First-principles data

r2SCAN predicts that C interstitial at the 30° Shockley partial dislocation in germanium (Ge) (Fd-3m, no. 227) (Burgers vector 1/6⟨112⟩, line along ⟨110⟩, glide plane (111), core structure: glide set, with its core atoms paired along the line, one defect per 16.1 Å of line) (remark: this method missed its lab check in Si) has a defect–dislocation interaction energy at EF = Eg/2 above the VBM, attraction counted as positive, charge -1 at the core and 0 in bulk of 1.73 eV and a defect–dislocation binding energy for q = 0, positive for attraction of 1.63 eV. HSE06 on r2SCAN geometries predicts that gallium on the silicon sublattice at a threading edge dislocation with b = 1/3⟨11-20⟩ in silicon carbide (SiC) (P63mc, no. 186) (4H polytype, Burgers vector 1/3⟨11-20⟩, line along [0001], glide plane (1-100), lowest core structure found, one defect per 10.1 Å of line) (remark: the same calculation in r2SCAN missed its lab check in Si; may not be converged with the cell's size; a better reconstructed core would probably bind less) has a dislocation binding energy for a Fermi level 0.97 eV above the valence band maximum, positive if attractive of 1.92 eV and a dislocation binding energy for a Fermi level 1.89 eV above the valence band maximum, positive if attractive of 1.52 eV. r2SCAN gives F_i at the As-terminated core of the 90° Shockley partial in gallium arsenide (GaAs) (F-43m, no. 216) (Burgers vector 1/6⟨112⟩, line along ⟨110⟩, glide plane (111), core structure: glide set, with the double-period reconstruction, one defect per 16.0 Å of line) (remark: this method missed its lab check in Si; includes the potential of a charged line, which depends on the cell) a dislocation binding energy for a Fermi level 0.2 eV above the valence band maximum, positive if attractive of 0.97 eV and a dislocation binding energy for a Fermi level 0.82 eV above the valence band maximum, positive if attractive of 0.97 eV. HSE06 on r2SCAN geometries predicts that In-site Ge at a perfect 60° dislocation with In core in indium phosphide (InP) (F-43m, no. 216) (Burgers vector 1/2⟨110⟩, line along ⟨110⟩, glide plane (111), core structure: glide set, with a 5/7 ring and a single period, one defect per 16.7 Å of line) (remark: the same calculation in r2SCAN missed its lab check in Si; includes the potential of a charged line, which depends on the cell) has a defect–dislocation binding energy for q = +1, positive for attraction of 0.51 eV. HSE06 on r2SCAN geometries predicts that Si-site Ta at a perfect (undissociated) screw dislocation in silicon (Si) (Fd-3m, no. 227) (Burgers vector 1/2⟨110⟩, line along ⟨110⟩, core structure: glide set, reconstructed with a double period, one defect per 15.4 Å of line) (remark: the same calculation in r2SCAN missed its lab check) has a defect–dislocation binding energy for q = 0, positive for attraction of 1.62 eV, a defect–dislocation binding energy for q = +1, positive for attraction of 1.56 eV and a defect–dislocation binding energy for q = -1, positive for attraction of 1.60 eV. r2SCAN predicts that substitutional Si on the As site at the As-core 30° Shockley partial in aluminum arsenide (AlAs) (F-43m, no. 216) (Burgers vector 1/6⟨112⟩, line along ⟨110⟩, glide plane (111), core structure: glide set, with its core atoms paired along the line, one defect per 16.1 Å of line) (remark: this method missed its lab check in Si; includes the potential of a charged line, which depends on the cell) has a defect–dislocation binding energy for q = -1, positive for attraction of 0.90 eV. RPBE on PBEsol geometries gives substitutional Sc (Au site) at the 1/2⟨110⟩ dislocation of edge character in gold (Au) (Fm-3m, no. 225) (Burgers vector 1/2⟨110⟩, line along ⟨112⟩, glide plane (111), one defect per 10.0 Å of line) (remark: the same calculation in r2SCAN missed its lab check in other metals) an Eb to the dislocation, positive if attractive of 0.08 eV. r2SCAN predicts that Au_Al at the Sb core of the 90° Shockley partial dislocation in aluminum antimonide (AlSb) (F-43m, no. 216) (Burgers vector 1/6⟨112⟩, line along ⟨110⟩, glide plane (111), core structure: glide set, with the double-period reconstruction, one defect per 17.5 Å of line) (remark: this method missed its lab check in Si; includes the potential of a charged line, which depends on the cell) has a defect–dislocation binding energy for q = -2, positive for attraction of 1.22 eV and a defect–dislocation binding energy for q = -1, positive for attraction of 1.11 eV. r2SCAN predicts that substitutional Co on the Ga site at a mixed-type threading dislocation with b = a + c in gallium nitride (GaN) (P63mc, no. 186) (Burgers vector 1/3⟨11-23⟩, line along [0001], glide plane (1-100), lowest core structure found, one defect per 10.4 Å of line) (remark: this method missed its lab check in Si; an electronic state is unsure; may not be converged with the cell's size; the clean core glided as it trapped holes) has a dislocation binding energy for a Fermi level 0.5 eV above the valence band maximum, positive if attractive of 1.46 eV and a dislocation binding energy for a Fermi level 1.99 eV above the valence band maximum, positive if attractive of 1.03 eV. HSE06 on r2SCAN geometries gives W substituting for C at the Lomer dislocation in carbon (C) (Fd-3m, no. 227) (Burgers vector 1/2⟨110⟩, line along ⟨110⟩, glide plane (001), core structure: 5/7 ring, one defect per 10.1 Å of line) (remark: the same calculation in r2SCAN missed its lab check in Si; the crystal between the cell's cores is strongly sheared) a dislocation binding energy for a Fermi level 0.03 eV above the valence band maximum, positive if attractive of 7.69 eV and a dislocation binding energy for a Fermi level 4.49 eV above the valence band maximum, positive if attractive of 10.20 eV. HSE06 on r2SCAN geometries predicts that O_i at the Sb-terminated core of the 30° Shockley partial in gallium antimonide (GaSb) (F-43m, no. 216) (Burgers vector 1/6⟨112⟩, line along ⟨110⟩, glide plane (111), core structure: glide set, with its core atoms paired along the line, one defect per 17.3 Å of line) (remark: the same calculation in r2SCAN missed its lab check in Si; an electronic state is unsure) has a dislocation binding energy for a Fermi level 0.1 eV above the valence band maximum, positive if attractive of 0.61 eV and a dislocation binding energy for a Fermi level 0.65 eV above the valence band maximum, positive if attractive of 0.81 eV. r2SCAN predicts that Ga-site Si at a perfect (undissociated) screw dislocation in gallium phosphide (GaP) (F-43m, no. 216) (Burgers vector 1/2⟨110⟩, line along ⟨110⟩, core structure: glide set, reconstructed with a double period, one defect per 15.4 Å of line) (remark: this method missed its lab check in Si) has a dislocation binding energy for a Fermi level 0.16 eV above the valence band maximum, positive if attractive of 0.19 eV and a dislocation binding energy for a Fermi level 1.38 eV above the valence band maximum, positive if attractive of 1.10 eV. r2SCAN predicts that oxygen on the nitrogen sublattice at a threading edge dislocation with b = 1/3⟨11-20⟩ in aluminum nitride (AlN) (P63mc, no. 186) (Burgers vector 1/3⟨11-20⟩, line along [0001], glide plane (1-100), core structure: 4 ring, one defect per 10.0 Å of line) (remark: this method missed its lab check in Si; the clean core has a lower form, which was corrected for) has a defect–dislocation binding energy for q = +1, positive for attraction of 1.35 eV, a defect–dislocation binding energy for q = 0, positive for attraction of 3.51 eV and a defect–dislocation binding energy for q = -1, positive for attraction of 4.36 eV.